Relaxed structures from a DFT study of AlF3 adsorbed on Pt(111)

They can include metastable forms and reference structures, such as a clean host or a free molecule. Learned potentials proposed many of the starting structures, and made any amorphous part.

A slab (AlF3Pt76), relaxed in rev-vdW-DF2 with the first 38 atoms held:
80
Lattice="12.1874 0 0 -6.0937 10.5546 0 0 0 22.5" pbc="T T F"
Pt 0 0 6
Pt 4.811 0.555 6
Pt 9.622 1.111 6
Pt 2.245 1.667 6
Pt 7.056 2.222 6
Pt -0.321 2.777 6
Pt 4.49 3.333 6
Pt 9.301 3.889 6
Pt 1.924 4.444 6
Pt 6.735 5 6
Pt -0.641 5.555 6
Pt 4.169 6.111 6
Pt -3.207 6.666 6
Pt 1.604 7.222 6
Pt 6.414 7.777 6
Pt -0.962 8.333 6
Pt 3.849 8.888 6
Pt -3.528 9.444 6
Pt 1.283 9.999 6
Pt 3.207 0.37 8.283
Pt 8.018 0.926 8.283
Pt 0.641 1.481 8.283
Pt 5.452 2.037 8.283
Pt 10.263 2.592 8.283
Pt 2.886 3.148 8.283
Pt 7.697 3.703 8.283
Pt 0.321 4.259 8.283
Pt 5.132 4.814 8.283
Pt -2.245 5.37 8.283
Pt 2.566 5.925 8.283
Pt 7.377 6.481 8.283
Pt 0 7.036 8.283
Pt 4.811 7.592 8.283
Pt -2.566 8.147 8.283
Pt 2.245 8.703 8.283
Pt -5.132 9.258 8.283
Pt -0.321 9.814 8.283
Pt 4.49 10.369 8.283
Pt 1.612 0.195 10.544
Pt 6.418 0.748 10.54
Pt 11.23 1.303 10.542
Pt 3.858 1.864 10.546
Pt 8.662 2.415 10.541
Pt 1.291 2.966 10.54
Pt -1.275 4.08 10.538
Pt 8.339 5.192 10.545
Pt 0.972 5.745 10.541
Pt -1.595 6.858 10.539
Pt 3.219 7.407 10.545
Pt -4.16 7.972 10.54
Pt 0.649 8.525 10.538
Pt 5.459 9.083 10.539
Pt -1.917 9.64 10.543
Pt 2.89 10.191 10.539
Pt 6.096 3.525 10.553
Pt 3.538 4.632 10.553
Pt 5.779 6.3 10.56
Pt 0.019 0.034 12.838
Pt 4.824 0.59 12.838
Pt 9.642 1.138 12.835
Pt 2.269 1.698 12.838
Pt 7.08 2.235 12.831
Pt -0.301 2.803 12.835
Pt 9.334 3.909 12.83
Pt 1.927 4.467 12.831
Pt 6.784 5.026 12.846
Pt -0.628 5.584 12.835
Pt 4.162 6.163 12.846
Pt -3.182 6.703 12.832
Pt 1.602 7.257 12.831
Pt 6.439 7.826 12.83
Pt -0.946 8.364 12.835
Pt 3.864 8.929 12.832
Pt -3.507 9.477 12.837
Pt 1.297 10.028 12.835
Pt 4.508 3.359 12.894
Al 4.904 4.282 15.234
F 6.567 4.644 15.341
F 4.04 5.749 15.335
F 4.367 3.065 16.229

A slab (AlF3Pt76), relaxed in rev-vdW-DF2 with the first 38 atoms held:
80
Lattice="12.1874 0 0 -6.0937 10.5546 0 0 0 22.5" pbc="T T F"
Pt 0 0 6
Pt 4.811 0.555 6
Pt 9.622 1.111 6
Pt 2.245 1.667 6
Pt 7.056 2.222 6
Pt -0.321 2.777 6
Pt 4.49 3.333 6
Pt 9.301 3.889 6
Pt 1.924 4.444 6
Pt 6.735 5 6
Pt -0.641 5.555 6
Pt 4.169 6.111 6
Pt -3.207 6.666 6
Pt 1.604 7.222 6
Pt 6.414 7.777 6
Pt -0.962 8.333 6
Pt 3.849 8.888 6
Pt -3.528 9.444 6
Pt 1.283 9.999 6
Pt 3.207 0.37 8.283
Pt 8.018 0.926 8.283
Pt 0.641 1.481 8.283
Pt 5.452 2.037 8.283
Pt 10.263 2.592 8.283
Pt 2.886 3.148 8.283
Pt 7.697 3.703 8.283
Pt 0.321 4.259 8.283
Pt 5.132 4.814 8.283
Pt -2.245 5.37 8.283
Pt 2.566 5.925 8.283
Pt 7.377 6.481 8.283
Pt 0 7.036 8.283
Pt 4.811 7.592 8.283
Pt -2.566 8.147 8.283
Pt 2.245 8.703 8.283
Pt -5.132 9.258 8.283
Pt -0.321 9.814 8.283
Pt 4.49 10.369 8.283
Pt 1.614 0.173 10.538
Pt 6.427 0.725 10.545
Pt 11.231 1.284 10.542
Pt 3.862 1.837 10.542
Pt 8.665 2.396 10.54
Pt 1.292 2.95 10.539
Pt 6.105 3.503 10.543
Pt -1.274 4.061 10.538
Pt 3.538 4.614 10.54
Pt 8.348 5.175 10.54
Pt 0.976 5.735 10.545
Pt 5.783 6.283 10.54
Pt -1.592 6.843 10.542
Pt -4.159 7.953 10.539
Pt 5.454 9.061 10.546
Pt -1.913 9.62 10.54
Pt 3.213 7.398 10.56
Pt 0.654 8.512 10.552
Pt 2.891 10.172 10.553
Pt 0.039 -0.001 12.83
Pt 4.842 0.542 12.838
Pt 9.648 1.114 12.832
Pt 2.272 1.653 12.834
Pt 7.078 2.201 12.839
Pt -0.296 2.768 12.835
Pt 4.516 3.313 12.836
Pt 9.319 3.877 12.834
Pt 1.951 4.42 12.833
Pt 6.761 4.983 12.836
Pt -0.633 5.533 12.83
Pt 4.205 6.08 12.831
Pt -3.188 6.652 12.835
Pt 1.609 7.183 12.846
Pt 6.448 7.759 12.832
Pt -0.954 8.321 12.832
Pt 3.902 8.885 12.846
Pt -3.502 9.434 12.835
Pt 1.307 9.986 12.895
Al 1.896 9.177 15.235
F 1.365 7.558 15.34
F 3.601 9.172 15.33
F 1.129 10.251 16.245

A slab (AlF3Pt76), relaxed in rev-vdW-DF2 with the first 38 atoms held:
80
Lattice="12.1874 0 0 -6.0937 10.5546 0 0 0 22.5" pbc="T T F"
Pt 0 0 6
Pt 4.811 0.555 6
Pt 9.622 1.111 6
Pt 2.245 1.667 6
Pt 7.056 2.222 6
Pt -0.321 2.777 6
Pt 4.49 3.333 6
Pt 9.301 3.889 6
Pt 1.924 4.444 6
Pt 6.735 5 6
Pt -0.641 5.555 6
Pt 4.169 6.111 6
Pt -3.207 6.666 6
Pt 1.604 7.222 6
Pt 6.414 7.777 6
Pt -0.962 8.333 6
Pt 3.849 8.888 6
Pt -3.528 9.444 6
Pt 1.283 9.999 6
Pt 3.207 0.37 8.283
Pt 8.018 0.926 8.283
Pt 0.641 1.481 8.283
Pt 5.452 2.037 8.283
Pt 10.263 2.592 8.283
Pt 2.886 3.148 8.283
Pt 7.697 3.703 8.283
Pt 0.321 4.259 8.283
Pt 5.132 4.814 8.283
Pt -2.245 5.37 8.283
Pt 2.566 5.925 8.283
Pt 7.377 6.481 8.283
Pt 0 7.036 8.283
Pt 4.811 7.592 8.283
Pt -2.566 8.147 8.283
Pt 2.245 8.703 8.283
Pt -5.132 9.258 8.283
Pt -0.321 9.814 8.283
Pt 4.49 10.369 8.283
Pt 1.598 0.184 10.54
Pt 6.405 0.736 10.54
Pt 3.837 1.849 10.543
Pt 1.271 2.958 10.546
Pt 6.083 3.515 10.54
Pt 3.517 4.625 10.543
Pt 8.335 5.174 10.546
Pt 0.956 5.734 10.541
Pt 5.765 6.294 10.539
Pt -1.61 6.845 10.542
Pt 3.199 7.403 10.538
Pt -4.178 7.959 10.539
Pt 0.635 8.512 10.54
Pt 5.446 9.073 10.543
Pt -1.932 9.624 10.542
Pt 2.883 10.187 10.545
Pt 11.221 1.298 10.552
Pt 8.657 2.403 10.56
Pt -1.288 4.066 10.553
Pt 4.791 0.56 12.836
Pt 9.602 1.085 12.845
Pt 2.224 1.676 12.84
Pt 7.021 2.223 12.83
Pt 4.467 3.339 12.837
Pt 9.27 3.923 12.846
Pt 1.905 4.441 12.84
Pt 6.708 5.007 12.833
Pt -0.647 5.574 12.831
Pt 4.153 6.112 12.835
Pt -3.223 6.69 12.831
Pt 1.591 7.222 12.835
Pt 6.402 7.778 12.837
Pt -0.977 8.342 12.835
Pt 3.837 8.873 12.832
Pt -3.541 9.453 12.836
Pt 1.26 9.997 12.832
Pt 6.091 10.549 12.832
Pt -0.337 2.783 12.894
Al -1.327 2.67 15.238
F 9.689 3.909 15.326
F 10.051 1.173 15.351
F -0.016 2.858 16.241

A slab (AlF3Pt76), relaxed in rev-vdW-DF2 with the first 38 atoms held:
80
Lattice="12.1874 0 0 -6.0937 10.5546 0 0 0 22.5" pbc="T T F"
Pt 0 0 6
Pt 4.811 0.555 6
Pt 9.622 1.111 6
Pt 2.245 1.667 6
Pt 7.056 2.222 6
Pt -0.321 2.777 6
Pt 4.49 3.333 6
Pt 9.301 3.889 6
Pt 1.924 4.444 6
Pt 6.735 5 6
Pt -0.641 5.555 6
Pt 4.169 6.111 6
Pt -3.207 6.666 6
Pt 1.604 7.222 6
Pt 6.414 7.777 6
Pt -0.962 8.333 6
Pt 3.849 8.888 6
Pt -3.528 9.444 6
Pt 1.283 9.999 6
Pt 3.207 0.37 8.283
Pt 8.018 0.926 8.283
Pt 0.641 1.481 8.283
Pt 5.452 2.037 8.283
Pt 10.263 2.592 8.283
Pt 2.886 3.148 8.283
Pt 7.697 3.703 8.283
Pt 0.321 4.259 8.283
Pt 5.132 4.814 8.283
Pt -2.245 5.37 8.283
Pt 2.566 5.925 8.283
Pt 7.377 6.481 8.283
Pt 0 7.036 8.283
Pt 4.811 7.592 8.283
Pt -2.566 8.147 8.283
Pt 2.245 8.703 8.283
Pt -5.132 9.258 8.283
Pt -0.321 9.814 8.283
Pt 4.49 10.369 8.283
Pt 1.605 0.167 10.546
Pt 6.406 0.725 10.543
Pt 11.223 1.281 10.538
Pt 3.845 1.833 10.545
Pt 8.654 2.394 10.539
Pt 1.284 2.943 10.543
Pt 6.091 3.504 10.538
Pt -1.284 4.057 10.541
Pt 3.53 4.612 10.539
Pt 0.965 5.724 10.538
Pt -1.604 6.838 10.542
Pt 3.207 7.392 10.541
Pt 0.64 8.504 10.539
Pt 5.452 9.059 10.542
Pt -1.931 9.614 10.546
Pt 2.882 10.172 10.537
Pt 8.342 5.179 10.552
Pt 5.777 6.289 10.552
Pt -4.168 7.952 10.56
Pt 4.806 0.531 12.843
Pt 9.618 1.089 12.834
Pt 2.243 1.642 12.843
Pt 7.053 2.197 12.836
Pt -0.32 2.756 12.836
Pt 4.484 3.307 12.835
Pt 9.304 3.852 12.836
Pt 1.923 4.421 12.835
Pt 6.725 4.957 12.834
Pt -0.629 5.527 12.827
Pt 4.153 6.082 12.833
Pt -3.196 6.617 12.846
Pt 1.6 7.201 12.835
Pt 6.383 7.747 12.845
Pt -0.954 8.325 12.826
Pt 3.833 8.874 12.827
Pt 1.281 9.983 12.835
Pt 6.093 10.55 12.825
Pt -3.529 9.428 12.895
Al -3.923 8.511 15.233
F -3.052 7.046 15.333
F 6.601 8.136 15.331
F -3.404 9.723 16.244

A slab (AlF3Pt76), relaxed in rev-vdW-DF2 with the first 38 atoms held:
80
Lattice="12.1874 0 0 -6.0937 10.5546 0 0 0 22.5" pbc="T T F"
Pt 0 0 6
Pt 4.811 0.555 6
Pt 9.622 1.111 6
Pt 2.245 1.667 6
Pt 7.056 2.222 6
Pt -0.321 2.777 6
Pt 4.49 3.333 6
Pt 9.301 3.889 6
Pt 1.924 4.444 6
Pt 6.735 5 6
Pt -0.641 5.555 6
Pt 4.169 6.111 6
Pt -3.207 6.666 6
Pt 1.604 7.222 6
Pt 6.414 7.777 6
Pt -0.962 8.333 6
Pt 3.849 8.888 6
Pt -3.528 9.444 6
Pt 1.283 9.999 6
Pt 3.207 0.37 8.283
Pt 8.018 0.926 8.283
Pt 0.641 1.481 8.283
Pt 5.452 2.037 8.283
Pt 10.263 2.592 8.283
Pt 2.886 3.148 8.283
Pt 7.697 3.703 8.283
Pt 0.321 4.259 8.283
Pt 5.132 4.814 8.283
Pt -2.245 5.37 8.283
Pt 2.566 5.925 8.283
Pt 7.377 6.481 8.283
Pt 0 7.036 8.283
Pt 4.811 7.592 8.283
Pt -2.566 8.147 8.283
Pt 2.245 8.703 8.283
Pt -5.132 9.258 8.283
Pt -0.321 9.814 8.283
Pt 4.49 10.369 8.283
Pt 1.603 0.193 10.545
Pt 6.425 0.745 10.541
Pt 3.858 1.858 10.539
Pt 8.672 2.407 10.545
Pt 1.292 2.973 10.54
Pt 6.101 3.525 10.538
Pt -1.276 4.083 10.539
Pt 3.536 4.64 10.543
Pt 8.342 5.191 10.539
Pt 0.971 5.75 10.544
Pt 5.776 6.303 10.54
Pt -1.599 6.858 10.542
Pt 3.217 7.419 10.546
Pt -4.167 7.97 10.541
Pt 0.65 8.521 10.54
Pt -1.916 9.635 10.538
Pt 11.231 1.3 10.561
Pt 5.454 9.08 10.553
Pt 2.897 10.186 10.553
Pt 0.049 0.026 12.846
Pt 4.824 0.584 12.835
Pt 9.614 1.162 12.847
Pt 2.271 1.704 12.831
Pt 7.054 2.257 12.831
Pt -0.296 2.826 12.829
Pt 4.507 3.363 12.835
Pt 9.317 3.929 12.832
Pt 1.946 4.477 12.837
Pt 6.749 5.027 12.835
Pt -0.622 5.589 12.837
Pt 4.183 6.145 12.838
Pt -3.187 6.692 12.835
Pt 1.628 7.253 12.839
Pt 6.439 7.789 12.832
Pt -0.942 8.358 12.835
Pt -3.494 9.463 12.83
Pt 1.285 10.021 12.831
Pt 3.866 8.914 12.896
Al 4.263 9.832 15.235
F 9.487 0.743 15.332
F 5.926 10.206 15.331
F 3.742 8.621 16.245
